- ordered ZnSe0.25S0.75 (P-43m), point defect V_S: r2SCAN with HSE06 band edges full width at half maximum of the emission band at room temperature for electron capture at charge +1 0.59 eV
- NdBO3 (Pnma), (100) surface, ending in BO3 over Nd: DFT (r2SCAN) outward displacement of the outermost B atoms relative to the slab centre -0.07 Å
- BrSSc (Pmmn): r2SCAN+rVV10 volume per atom 25.3 Å³ per atom
- strontium chromium oxide (Sr2Cr3O8) (P-1), (010) surface plane, O-terminated, with O and Sr beneath, from the bulk band edges: hybrid DFT (HSE06) electron affinity 3.44 eV
- scheelite O4SrW (I4_1/a), point defect V_O^0, oxygen-rich environment: DFT (r2SCAN) defect formation enthalpy ΔHf 5.70 eV
- Ru2Si3 (Pbcn), interstitial H, in the growth that favours it most: r2SCAN with HSE06 band edges defect formation energy ΔHD,q (q = +1, EF = EV) 0.64 eV, defect formation energy ΔHD,q (q = 0, EF = EV) 1.73 eV, defect formation energy ΔHD,q (q = -1, EF = EV) 3.57 eV
- (010) In2(C2O4)(SeO3)2·4H2O surface (P-1), H-terminated, with O beneath, from the bulk band edges: hybrid DFT (HSE06) electron affinity 2.38 eV
- Mg4Te3S (Pmn21), self-trapped electron: r2SCAN+rVV10 (remark: no self-trapped carrier was found) energy gain of the trapped state over the delocalized state 0.00 eV
- ordered Mg0.5Zn0.5Se (I-42d), point defect V_Zn: r2SCAN+rVV10 with HSE06 band edges (remark: further charges may be stable) full width at half maximum of the emission band at room temperature for electron capture at charge -1 0.40 eV
- yttrium ruthenium silicide (YRuSi) (Pnma), (101) surface plane, Y-terminated, with YSi beneath: DFT (r2SCAN) surface energy σ 1.26 J/m^2
- (10-2) KHC2O4 surface (P2_1/c), K-terminated, with HCO3 beneath, from the bulk band edges: hybrid DFT (HSE06) valence band maximum below the vacuum level 7.06 eV
- (101) ThCr2Si2-type As2Rh2Sr surface, As-terminated, with Rh beneath: DFT (r2SCAN) directionally averaged tensile surface stress 1.0 N/m
- Y2MgGe2 (P4/mbm), neutral Mg vacancy, Mg-rich: DFT (r2SCAN) defect formation enthalpy ΔHf 1.86 eV
- Sc2Zr3C4 (C2/m), (001) surface, ending in Sc over C: DFT (r2SCAN) work function 2.91 eV
- Ge5Te6 (C2/m), (131) surface, ending in Ge5Te6 over Ge5Te6: r2SCAN+rVV10 surface energy σ 0.35 J/m^2
- MgZn7O8 (P3m1), N on O's site, site 1b at 1/3 2/3 0.88, in the growth that favours it most: r2SCAN with HSE06 band edges (remark: further charges may be stable) formation energy with the Fermi level at midgap 2.41 eV